| Crystal | Space group | Theory | Remark | Result |
|---|---|---|---|---|
| SrCa2PN | P4/mmm | HSE06 + SOC | - | S<sub>undoped</sub>(600 K) with DOS scattering -350 μV K⁻¹; S<sub>undoped</sub>(900 K) with DOS scattering -321 μV K⁻¹ |
| Mo<sub>3</sub>Sc deposited on a-SiO<sub>2</sub> | - | r2SCAN meta-GGA | a learned potential made the glass | unrelaxed W<sub>ad</sub> 2.309 J m-2 |
| LaAuSb2 | P4/nmm | rVV10 | - | longitudinal sound velocity 3.30 km/s; transverse speed of sound 1.65 km/s; Debye characteristic temperature 182 K |
| ZnMnTeO<sub>6</sub> | P-31c, #163 | r2SCAN + SOC | - | manganese orbital moment m<sub>orb</sub> for the [−0.04 0 1] spin direction -0.014 Bohr magnetons; manganese orbital moment m<sub>orb</sub> for the [1 0 0.01] spin direction -0.013 Bohr magnetons |